LDA predicts that CaAgP in P-62m has a formation enthalpy of -0.9 eV per atom.

GW (G0W0@PBE) gives zinc-blende Si0.5Ge0.5 a computed E_g of 1.0 eV. In experiments on Si0.5Ge0.5 (alloy, amorphous), the optical gap is 1.45 eV (film, hydrogenated a-Si,Ge:H, about 50 at.% Ge, glow discharge, Tauc plot).

PBEsol predicts that cadmium substituting for lithium (CdLi) (10-fold site) in Li2AuAlAs2 in R3m (12.5% Cd) (remark: doubtful) has a c-axis lattice parameter of 20.77 angstrom.

rev-vdW-DF2 predicts that a neutral Nb vacancy in NbWS3Se in P3m1 (24-atom cell, from the pure elements) has a formation energy E_f of 5.6 eV.

PBEsol gives TaNbO5 in P2/m a formation enthalpy of -2.7 eV per atom.

HSE06@PBE gives the (11-20) surface of wurtzite ZnSe in P63mc (4.0 Å film) an IP of 6.7 eV. Experimentally, ZnSe (phase not stated) has an ionisation energy of 6.82 eV (photothreshold).

PBE gives MnP-type platinum monosilicide(001) (6.0 Å film) a specific surface energy of 1.4 J m-2.

PBE predicts that an atomically thin sheet of ZrSnS2TeSe (remark: doubtful) has a vacuum work function of 5.2 eV.

LDA gives ordered Hf0.5Zr0.5O2 in P21/c a shortest interatomic distance of 2.060 angstrom.

r2SCAN predicts that Pt substituting for Ni (9-fold site) in Ni2Al5 in P63/mmc (1 in 8) has an a of 7.864 angstrom, a c-axis lattice parameter of 7.417 angstrom, a doped-site bond distance d_avg, averaged over the 9 nearest neighbours of 2.537 angstrom and a per-atom volume change ΔV/V_0 of 2.567 %.

PBE gives gamma′-TaCo3(111) (8.3 Å film) an average DOS within approximately ±0.2 eV of the Fermi level of 1.551 states/eV per atom.

PBEsol predicts that In3GaSc2N6 in Cm has a conduction-band effective mass of 0.28 m₀.

LDA (VWN) predicts that TiMo in Cmmm has an average DOS within approximately ±0.2 eV of the Fermi level of 1.209 states/eV per atom and an average Fermi velocity of 4.436 10⁵ m/s.

PBE predicts that Pt2Si3(0001) in P63/mmc (18.2 Å film) has an avg. NN distance r_NN of 2.458 angstrom, a separation of the film's two opposite outermost atomic planes of 16.14 angstrom and a shortest interatomic distance of 2.366 angstrom.

HSE06 predicts that a neutral titanium-on-tin antisite (TiSn) (next to 6 S) in TiSnS3Se in P3m1 (36-atom cell) has a computed E_gap (HOMO-LUMO) of 0.093 eV, a total spin magnetic moment of the cell of 0.000 μB and a maximum local spin moment of 0.001 μB.

optB88-vdW gives a (010) slab of Ge2Sb2Te5 (GST225) in Cm (12.0 Å film) an EA of 4.1 eV.

SevenNet-0 (machine-learned potential) gives ordered PdSn0.5Ge0.5 in Pmn21 (remark: without LO-TO splitting) an ω_max(Γ) of 176 cm⁻¹.

PBE gives Ti2CSi in P21/m a formation enthalpy of -0.7 eV per atom.

LDA predicts that CoAuCuIn in F-43m (remark: doubtful) has a DOS spin polarization near E_F of -9.37 % and a maximum local spin moment of 0.143 μB.

PBE predicts that CsTlI2(10-10) in P-3m1 (18.0 Å film) has an IP of 5.5 eV.

r2SCAN gives MnCoAlIn in Imma a magnetic moment of 1.1 Bohr magnetons per atom.

MACE-MPA-0 (machine-learned potential) gives Sn3Ge4SiC2 in Cm a formation enthalpy of 0.4 eV per atom.

PET-MAD-S 1.6 (machine-learned potential) gives ordered Ga0.5Al0.5Sb(010) in Cm (11.2 Å film) a specific surface energy of 0.3 J m-2.

PBE gives ordered Ga0.5Al0.5P in Pmc21 a formation enthalpy of -0.5 eV per atom.